Relaxed structures from a DFT study of F on N's site at the threading edge (a-type) dislocation in GaN (P63mc)

They can include metastable forms and reference structures, such as a clean host or a free molecule. Learned potentials proposed many of the starting structures, and made any amorphous part.

The defect in the perfect supercell (FGa336N335), relaxed in r2SCAN:
672
Lattice="17.5099 -19.2996 0 20.6935 19.2996 0 0 0 10.3674" pbc="T T T"
Ga 17.481 -17.724 0.043
Ga 11.152 -11.947 -0.001
Ga 20.702 -11.917 0.003
Ga 23.872 -11.944 0.002
Ga 19.109 -9.166 -0.001
Ga 22.292 -9.172 0.001
Ga 25.469 -9.186 -0.001
Ga 20.698 -6.418 -0.001
Ga 16.129 -14.623 0.052
Ga 18.874 -14.632 0.05
N 17.504 -17.468 1.94
N 17.514 -11.923 1.949
N 7.959 -6.432 1.949
N 30.245 -6.435 1.95
N 6.365 -3.676 1.947
N 9.548 -3.671 1.949
N 31.838 -3.68 1.949
N 1.59 -0.934 1.932
N 4.771 -0.918 1.945
N 7.954 -0.915 1.949
N 33.432 -0.923 1.948
N 36.608 -0.947 1.945
N 3.181 1.845 1.94
N 35.02 1.837 1.94
N 19.103 7.346 1.95
N 22.289 7.347 1.949
N 25.475 7.348 1.95
N 14.324 10.103 1.95
N 17.509 10.1 1.949
N 20.695 10.1 1.948
N 23.881 10.102 1.949
N 27.065 10.106 1.949
N 15.916 12.855 1.949
N 19.102 12.853 1.947
N 22.288 12.854 1.947
N 25.471 12.86 1.948
N 17.507 15.605 1.947
N 20.694 15.606 1.945
N 23.878 15.613 1.945
N 15.913 -14.686 2.01
N 19.125 -14.673 2.027
N 22.282 -14.696 1.951
N 11.149 -11.944 1.953
N 14.326 -11.931 1.951
N 20.701 -11.924 1.958
N 23.875 -11.941 1.955
N 9.553 -9.188 1.951
N 12.733 -9.179 1.952
N 15.917 -9.174 1.953
N 19.106 -9.172 1.954
N 22.291 -9.175 1.954
N 25.47 -9.185 1.953
N 11.141 -6.426 1.95
N 14.324 -6.422 1.951
N 17.51 -6.421 1.952
N 20.697 -6.421 1.952
N 23.882 -6.424 1.952
N 27.063 -6.43 1.951
N 12.731 -3.669 1.95
N 15.917 -3.667 1.951
N 19.103 -3.667 1.951
N 22.289 -3.668 1.951
N 25.473 -3.671 1.951
N 28.655 -3.675 1.95
N 11.137 -0.914 1.95
N 14.323 -0.914 1.951
N 17.509 -0.914 1.951
N 20.696 -0.914 1.951
N 23.882 -0.915 1.951
N 27.066 -0.916 1.951
N 30.249 -0.918 1.95
N 6.36 1.842 1.95
N 9.543 1.841 1.951
N 12.729 1.84 1.951
N 15.916 1.84 1.95
N 19.102 1.84 1.95
N 22.289 1.839 1.95
N 25.475 1.839 1.951
N 28.66 1.839 1.951
N 31.843 1.839 1.952
N 7.952 4.598 1.952
N 11.136 4.595 1.951
N 14.322 4.594 1.95
N 17.509 4.593 1.95
N 20.696 4.593 1.95
N 23.883 4.593 1.95
N 27.07 4.594 1.95
N 30.255 4.596 1.951
N 33.435 4.6 1.95
N 12.731 7.35 1.951
N 15.916 7.347 1.95
N 9.547 7.354 1.952
N 28.66 7.351 1.951
N 11.142 10.109 1.951
Ga 14.325 -15.623 2.581
Ga 17.522 -15.6 2.583
Ga 20.699 -15.614 2.59
Ga 12.743 -12.863 2.591
Ga 22.282 -12.859 2.594
Ga 15.922 -12.834 2.594
Ga 19.109 -12.833 2.601
Ga 11.146 -10.106 2.59
Ga 14.326 -10.095 2.59
Ga 17.512 -10.088 2.59
Ga 20.698 -10.09 2.594
Ga 23.877 -10.103 2.592
Ga 27.058 -10.108 2.59
Ga 28.652 -7.353 2.589
Ga 9.552 -7.35 2.588
Ga 12.734 -7.343 2.59
Ga 15.918 -7.338 2.591
Ga 19.104 -7.337 2.591
Ga 22.289 -7.34 2.592
Ga 25.47 -7.348 2.591
Ga 4.779 -4.602 2.585
Ga 7.959 -4.594 2.587
Ga 11.14 -4.589 2.589
Ga 14.324 -4.585 2.59
Ga 17.51 -4.584 2.59
Ga 20.696 -4.584 2.591
Ga 23.881 -4.587 2.59
Ga 27.063 -4.592 2.59
Ga 30.244 -4.597 2.588
Ga 35.012 -1.858 2.589
Ga 3.187 -1.849 2.582
Ga 6.365 -1.837 2.585
Ga 9.546 -1.834 2.588
Ga 12.731 -1.831 2.589
Ga 15.916 -1.83 2.59
Ga 19.102 -1.83 2.59
Ga 22.289 -1.831 2.59
Ga 25.473 -1.833 2.59
Ga 28.656 -1.837 2.589
Ga 31.838 -1.841 2.587
Ga 1.614 0.903 2.57
Ga 4.771 0.921 2.584
Ga 7.952 0.923 2.588
Ga 11.136 0.923 2.589
Ga 14.322 0.923 2.589
Ga 17.509 0.923 2.589
Ga 20.696 0.923 2.589
Ga 23.882 0.922 2.589
Ga 27.068 0.922 2.589
Ga 30.251 0.92 2.589
Ga 33.431 0.917 2.587
Ga 36.584 0.895 2.575
Ga 6.359 3.683 2.588
Ga 9.543 3.679 2.589
Ga 12.728 3.678 2.589
Ga 15.915 3.677 2.589
Ga 19.102 3.677 2.589
Ga 22.29 3.677 2.589
Ga 25.477 3.677 2.589
Ga 28.663 3.677 2.589
Ga 31.847 3.679 2.589
Ga 7.954 6.436 2.592
Ga 11.137 6.433 2.59
Ga 14.323 6.431 2.589
Ga 17.509 6.43 2.588
Ga 20.696 6.43 2.588
Ga 23.883 6.43 2.588
Ga 27.068 6.432 2.589
Ga 30.253 6.434 2.59
Ga 12.731 9.187 2.589
Ga 15.916 9.184 2.588
Ga 19.102 9.183 2.588
Ga 22.289 9.184 2.587
Ga 25.474 9.186 2.588
Ga 28.658 9.189 2.589
Ga 14.323 11.94 2.588
Ga 17.508 11.937 2.587
Ga 20.695 11.937 2.586
Ga 23.881 11.939 2.587
Ga 27.065 11.944 2.587
Ga 15.913 14.692 2.588
Ga 19.101 14.689 2.585
Ga 22.288 14.691 2.584
Ga 20.694 17.443 2.582
N 14.319 -15.633 4.536
N 20.704 -15.63 4.546
N 12.742 -12.866 4.546
N 22.282 -12.863 4.549
N 15.921 -12.84 4.542
N 11.147 -10.107 4.543
N 14.327 -10.097 4.543
N 17.512 -10.091 4.544
N 20.696 -10.095 4.547
N 23.876 -10.104 4.545
N 27.058 -10.108 4.544
N 9.553 -7.351 4.542
N 28.652 -7.353 4.543
N 12.734 -7.343 4.543
N 15.918 -7.339 4.543
N 19.103 -7.338 4.544
N 22.288 -7.342 4.545
N 25.469 -7.348 4.544
N 4.779 -4.603 4.538
N 7.959 -4.595 4.54
N 11.141 -4.589 4.542
N 14.325 -4.585 4.543
N 17.51 -4.584 4.543
N 20.695 -4.584 4.544
N 23.88 -4.588 4.543
N 27.063 -4.593 4.543
N 30.245 -4.598 4.542
N 3.188 -1.852 4.534
N 35.014 -1.856 4.539
N 6.365 -1.839 4.539
N 9.547 -1.834 4.541
N 12.731 -1.831 4.542
N 15.916 -1.83 4.543
N 19.102 -1.83 4.543
N 22.288 -1.831 4.543
N 25.473 -1.833 4.543
N 28.657 -1.837 4.542
N 31.838 -1.842 4.54
N 1.613 0.893 4.507
N 4.772 0.917 4.539
N 7.953 0.922 4.542
N 11.137 0.923 4.542
N 14.322 0.924 4.543
N 17.509 0.924 4.543
N 20.696 0.924 4.543
N 23.882 0.923 4.543
N 27.068 0.921 4.543
N 30.252 0.919 4.543
N 33.434 0.915 4.543
N 36.593 0.891 4.513
N 6.361 3.68 4.545
N 9.543 3.679 4.543
N 12.729 3.678 4.543
N 15.915 3.678 4.542
N 19.102 3.678 4.542
N 22.29 3.677 4.542
N 25.476 3.677 4.542
N 28.662 3.677 4.543
N 31.845 3.677 4.545
N 7.955 6.436 4.545
N 11.138 6.434 4.543
N 14.323 6.432 4.542
N 17.509 6.431 4.542
N 20.696 6.431 4.542
N 23.882 6.431 4.542
N 27.068 6.432 4.542
N 30.252 6.433 4.544
N 12.731 9.188 4.542
N 15.916 9.185 4.541
N 19.102 9.185 4.541
N 22.289 9.185 4.541
N 25.474 9.186 4.541
N 28.658 9.189 4.542
N 14.323 11.941 4.541
N 17.509 11.939 4.54
N 20.695 11.938 4.539
N 23.881 11.94 4.539
N 27.065 11.944 4.54
N 15.914 14.693 4.54
N 19.101 14.692 4.538
N 22.288 14.693 4.537
N 20.695 17.446 4.534
N 17.511 -15.638 4.553
N 19.103 -12.841 4.553
Ga 17.512 -17.519 5.091
Ga 15.895 -14.683 5.125
Ga 19.122 -14.685 5.135
Ga 22.283 -14.7 5.193
Ga 11.149 -11.945 5.182
Ga 14.326 -11.932 5.185
Ga 17.512 -11.926 5.189
Ga 20.698 -11.931 5.19
Ga 23.874 -11.943 5.185
Ga 9.555 -9.189 5.181
Ga 12.735 -9.181 5.182
Ga 15.918 -9.176 5.182
Ga 19.104 -9.175 5.184
Ga 22.288 -9.179 5.185
Ga 25.468 -9.187 5.183
Ga 7.961 -6.433 5.18
Ga 11.142 -6.427 5.181
Ga 14.325 -6.423 5.182
Ga 17.511 -6.422 5.183
Ga 20.696 -6.422 5.183
Ga 23.88 -6.426 5.183
Ga 27.061 -6.431 5.182
Ga 30.243 -6.436 5.181
Ga 6.367 -3.677 5.178
Ga 9.549 -3.672 5.18
Ga 12.732 -3.669 5.181
Ga 15.917 -3.668 5.182
Ga 19.103 -3.668 5.182
Ga 22.288 -3.669 5.182
Ga 25.472 -3.671 5.182
Ga 28.655 -3.675 5.181
Ga 31.836 -3.68 5.18
Ga 1.596 -0.94 5.168
Ga 4.775 -0.921 5.175
Ga 7.955 -0.916 5.179
Ga 11.138 -0.914 5.181
Ga 14.323 -0.914 5.181
Ga 17.509 -0.913 5.181
Ga 20.696 -0.914 5.181
Ga 23.881 -0.915 5.181
Ga 27.066 -0.916 5.181
Ga 30.248 -0.919 5.18
Ga 33.429 -0.924 5.179
Ga 36.607 -0.943 5.17
Ga 3.185 1.838 5.179
Ga 6.362 1.842 5.181
Ga 9.544 1.841 5.181
Ga 12.729 1.841 5.181
Ga 15.916 1.84 5.181
Ga 19.102 1.84 5.181
Ga 22.289 1.84 5.181
Ga 25.475 1.839 5.181
Ga 28.66 1.839 5.181
Ga 31.843 1.839 5.181
Ga 35.023 1.837 5.185
Ga 7.952 4.598 5.184
Ga 11.136 4.596 5.182
Ga 14.322 4.595 5.181
Ga 17.509 4.594 5.181
Ga 20.696 4.593 5.181
Ga 23.883 4.594 5.181
Ga 27.069 4.594 5.181
Ga 30.254 4.595 5.183
Ga 33.435 4.595 5.191
Ga 15.916 7.348 5.181
Ga 19.102 7.347 5.18
Ga 22.289 7.347 5.18
Ga 25.475 7.349 5.18
Ga 9.546 7.354 5.183
Ga 12.73 7.35 5.181
Ga 28.66 7.351 5.181
Ga 11.14 10.109 5.182
Ga 14.324 10.103 5.18
Ga 17.509 10.101 5.179
Ga 20.695 10.1 5.179
Ga 23.881 10.102 5.179
Ga 27.066 10.106 5.18
Ga 15.916 12.856 5.179
Ga 19.102 12.853 5.178
Ga 22.288 12.855 5.177
Ga 25.473 12.859 5.178
Ga 17.507 15.606 5.177
Ga 20.694 15.606 5.175
Ga 23.88 15.611 5.175
N 17.518 -17.546 7.017
N 15.912 -14.681 7.086
N 19.097 -14.692 7.114
N 22.263 -14.702 7.148
N 11.151 -11.946 7.136
N 14.33 -11.937 7.135
N 17.513 -11.928 7.137
N 20.691 -11.938 7.139
N 23.872 -11.943 7.138
N 9.555 -9.189 7.134
N 12.735 -9.182 7.135
N 15.918 -9.176 7.135
N 19.105 -9.176 7.136
N 22.287 -9.181 7.137
N 25.468 -9.187 7.136
N 7.96 -6.432 7.133
N 11.141 -6.427 7.134
N 14.325 -6.423 7.135
N 17.511 -6.422 7.135
N 20.697 -6.422 7.136
N 23.88 -6.426 7.136
N 27.062 -6.431 7.135
N 30.244 -6.435 7.134
N 6.366 -3.676 7.132
N 9.548 -3.671 7.133
N 12.731 -3.669 7.134
N 15.917 -3.668 7.135
N 19.103 -3.668 7.135
N 22.289 -3.669 7.135
N 25.473 -3.671 7.135
N 28.655 -3.675 7.134
N 31.838 -3.679 7.133
N 1.594 -0.944 7.122
N 4.771 -0.918 7.13
N 7.953 -0.915 7.133
N 11.137 -0.914 7.134
N 14.323 -0.914 7.134
N 17.509 -0.914 7.135
N 20.696 -0.914 7.135
N 23.882 -0.915 7.135
N 27.067 -0.916 7.134
N 30.25 -0.918 7.134
N 33.433 -0.921 7.133
N 36.608 -0.949 7.122
N 3.172 1.842 7.135
N 6.356 1.842 7.134
N 9.542 1.841 7.135
N 12.728 1.84 7.135
N 15.915 1.84 7.134
N 19.102 1.839 7.134
N 22.29 1.839 7.134
N 25.476 1.839 7.134
N 28.663 1.839 7.135
N 31.849 1.839 7.135
N 35.041 1.841 7.143
N 7.945 4.597 7.138
N 11.133 4.595 7.136
N 14.321 4.594 7.135
N 17.509 4.593 7.134
N 20.696 4.593 7.134
N 23.884 4.593 7.134
N 27.072 4.593 7.135
N 30.26 4.594 7.137
N 33.453 4.593 7.147
N 12.73 7.349 7.135
N 15.916 7.347 7.134
N 19.102 7.346 7.133
N 22.289 7.346 7.133
N 25.476 7.348 7.134
N 9.545 7.353 7.136
N 28.661 7.35 7.135
N 11.141 10.109 7.135
N 14.324 10.103 7.133
N 17.509 10.1 7.133
N 20.695 10.099 7.132
N 23.881 10.101 7.132
N 27.066 10.105 7.133
N 15.916 12.855 7.132
N 19.102 12.852 7.131
N 22.288 12.853 7.13
N 25.472 12.859 7.131
N 17.507 15.604 7.128
N 20.694 15.603 7.127
N 23.879 15.609 7.127
Ga 17.501 -15.671 7.414
Ga 1.592 0.895 7.738
Ga 14.36 -15.615 7.804
Ga 20.667 -15.617 7.801
Ga 12.745 -12.863 7.777
Ga 22.278 -12.859 7.781
Ga 15.927 -12.849 7.772
Ga 19.097 -12.848 7.791
Ga 11.148 -10.107 7.774
Ga 14.329 -10.098 7.776
Ga 17.512 -10.089 7.776
Ga 20.694 -10.097 7.779
Ga 23.875 -10.104 7.776
Ga 27.058 -10.108 7.774
Ga 9.553 -7.351 7.772
Ga 28.651 -7.353 7.773
Ga 12.734 -7.344 7.773
Ga 15.918 -7.339 7.774
Ga 19.104 -7.338 7.775
Ga 22.287 -7.343 7.775
Ga 25.469 -7.348 7.774
Ga 4.78 -4.604 7.769
Ga 7.959 -4.594 7.771
Ga 11.141 -4.589 7.772
Ga 14.324 -4.586 7.773
Ga 17.51 -4.585 7.774
Ga 20.696 -4.585 7.774
Ga 23.88 -4.588 7.774
Ga 27.063 -4.593 7.773
Ga 30.244 -4.597 7.772
Ga 3.19 -1.854 7.761
Ga 35.013 -1.86 7.764
Ga 6.365 -1.837 7.77
Ga 9.546 -1.833 7.772
Ga 12.73 -1.832 7.773
Ga 15.916 -1.831 7.773
Ga 19.102 -1.831 7.773
Ga 22.289 -1.832 7.773
Ga 25.474 -1.834 7.773
Ga 28.657 -1.836 7.773
Ga 31.839 -1.84 7.772
Ga 4.767 0.922 7.772
Ga 7.949 0.924 7.772
Ga 11.135 0.924 7.773
Ga 14.322 0.923 7.773
Ga 17.509 0.923 7.773
Ga 20.696 0.923 7.773
Ga 23.883 0.922 7.773
Ga 27.069 0.922 7.773
Ga 30.255 0.921 7.773
Ga 33.44 0.92 7.773
Ga 36.618 0.887 7.759
Ga 6.349 3.681 7.78
Ga 9.539 3.679 7.775
Ga 12.727 3.678 7.773
Ga 15.915 3.677 7.773
Ga 19.102 3.677 7.773
Ga 22.29 3.676 7.773
Ga 25.478 3.677 7.773
Ga 28.666 3.677 7.774
Ga 31.856 3.678 7.779
Ga 7.952 6.436 7.776
Ga 11.136 6.433 7.774
Ga 14.322 6.431 7.773
Ga 17.509 6.43 7.772
Ga 20.696 6.43 7.772
Ga 23.883 6.43 7.772
Ga 27.069 6.431 7.773
Ga 30.255 6.433 7.774
Ga 12.73 9.187 7.773
Ga 15.916 9.184 7.772
Ga 19.102 9.183 7.771
Ga 22.289 9.183 7.771
Ga 25.475 9.185 7.772
Ga 28.659 9.188 7.773
Ga 14.323 11.94 7.772
Ga 17.508 11.936 7.771
Ga 20.695 11.936 7.769
Ga 23.881 11.938 7.77
Ga 27.065 11.943 7.771
Ga 15.913 14.691 7.77
Ga 19.1 14.688 7.768
Ga 22.288 14.689 7.767
Ga 20.692 17.438 7.761
F 17.039 -16.291 9.178
N 20.581 -15.587 9.748
N 12.745 -12.86 9.728
N 22.28 -12.856 9.732
N 15.92 -12.805 9.717
N 19.12 -12.789 9.729
N 11.146 -10.107 9.727
N 14.324 -10.086 9.727
N 17.511 -10.064 9.726
N 20.703 -10.077 9.73
N 23.878 -10.104 9.73
N 27.058 -10.109 9.727
N 28.651 -7.353 9.726
N 9.552 -7.35 9.726
N 12.732 -7.34 9.726
N 15.916 -7.331 9.727
N 19.105 -7.329 9.727
N 22.291 -7.335 9.728
N 25.47 -7.348 9.727
N 4.781 -4.605 9.722
N 7.958 -4.593 9.724
N 11.139 -4.587 9.726
N 14.323 -4.582 9.726
N 17.51 -4.581 9.727
N 20.696 -4.581 9.727
N 23.881 -4.585 9.727
N 27.063 -4.592 9.726
N 30.244 -4.597 9.725
N 3.193 -1.858 9.714
N 34.992 -1.886 9.716
N 6.36 -1.834 9.723
N 9.544 -1.832 9.725
N 12.729 -1.83 9.726
N 15.916 -1.829 9.726
N 19.102 -1.828 9.726
N 22.289 -1.829 9.726
N 25.474 -1.832 9.726
N 28.657 -1.836 9.726
N 31.838 -1.84 9.725
N 36.569 0.801 9.725
N 1.591 0.883 9.702
N 4.749 0.931 9.725
N 7.943 0.926 9.726
N 11.133 0.925 9.726
N 14.321 0.925 9.726
N 17.509 0.925 9.726
N 20.696 0.924 9.726
N 23.883 0.924 9.726
N 27.07 0.923 9.726
N 30.257 0.922 9.727
N 33.444 0.924 9.725
N 6.327 3.686 9.732
N 9.532 3.68 9.728
N 12.725 3.679 9.727
N 15.914 3.678 9.726
N 19.102 3.678 9.726
N 22.291 3.678 9.726
N 25.48 3.678 9.726
N 28.672 3.678 9.728
N 31.875 3.682 9.731
N 7.952 6.436 9.728
N 11.136 6.433 9.727
N 14.322 6.432 9.726
N 17.509 6.431 9.725
N 20.696 6.431 9.725
N 23.883 6.431 9.725
N 27.07 6.432 9.726
N 30.255 6.433 9.727
N 12.73 9.186 9.726
N 15.915 9.184 9.725
N 19.102 9.183 9.724
N 22.289 9.184 9.724
N 25.475 9.185 9.725
N 28.658 9.188 9.726
N 14.32 11.937 9.725
N 17.507 11.936 9.724
N 20.695 11.936 9.723
N 23.882 11.938 9.723
N 27.065 11.943 9.724
N 15.906 14.683 9.722
N 19.099 14.685 9.722
N 22.291 14.687 9.72
N 20.693 17.428 9.716
N 14.435 -15.585 9.76
Ga 1.603 -0.969 10.349
Ga 22.22 -14.695 10.365
Ga 14.326 -11.927 10.364
Ga 17.52 -11.899 10.357
Ga 9.554 -9.189 10.364
Ga 12.733 -9.177 10.365
Ga 15.915 -9.167 10.366
Ga 7.96 -6.432 10.363
Ga 11.141 -6.425 10.364
Ga 14.323 -6.419 10.365
Ga 17.51 -6.418 10.366
Ga 23.882 -6.422 10.366
Ga 27.062 -6.43 10.365
Ga 30.243 -6.436 10.364
Ga 6.366 -3.674 10.361
Ga 9.547 -3.67 10.363
Ga 12.731 -3.667 10.365
Ga 15.916 -3.666 10.365
Ga 19.103 -3.666 10.365
Ga 22.289 -3.667 10.366
Ga 25.473 -3.67 10.365
Ga 28.655 -3.674 10.364
Ga 31.835 -3.68 10.362
Ga 36.58 -1.01 10.363
Ga 4.769 -0.911 10.359
Ga 7.952 -0.913 10.363
Ga 11.136 -0.913 10.364
Ga 14.322 -0.913 10.365
Ga 17.509 -0.913 10.365
Ga 20.696 -0.913 10.365
Ga 23.882 -0.914 10.365
Ga 27.067 -0.915 10.365
Ga 30.249 -0.917 10.364
Ga 33.43 -0.92 10.361
Ga 6.348 1.847 10.364
Ga 9.538 1.843 10.365
Ga 12.727 1.841 10.365
Ga 15.915 1.841 10.365
Ga 19.102 1.84 10.365
Ga 22.29 1.84 10.365
Ga 25.477 1.84 10.365
Ga 28.664 1.84 10.365
Ga 31.851 1.843 10.365
Ga 3.154 1.871 10.357
Ga 35.042 1.853 10.354
Ga 7.933 4.598 10.366
Ga 11.13 4.595 10.365
Ga 14.32 4.594 10.365
Ga 17.508 4.593 10.364
Ga 20.696 4.593 10.364
Ga 23.885 4.593 10.364
Ga 27.075 4.594 10.364
Ga 30.271 4.595 10.365
Ga 33.49 4.599 10.365
Ga 12.729 7.349 10.365
Ga 15.915 7.347 10.364
Ga 19.102 7.346 10.364
Ga 22.29 7.346 10.364
Ga 25.476 7.348 10.364
Ga 28.662 7.35 10.365
Ga 9.545 7.352 10.366
Ga 11.14 10.108 10.365
Ga 14.322 10.101 10.364
Ga 17.509 10.099 10.363
Ga 20.696 10.098 10.363
Ga 23.882 10.101 10.363
Ga 27.066 10.105 10.364
Ga 15.912 12.849 10.363
Ga 19.101 12.848 10.362
Ga 22.289 12.85 10.361
Ga 25.474 12.858 10.362
Ga 17.497 15.587 10.362
Ga 20.695 15.593 10.359
Ga 23.883 15.605 10.359
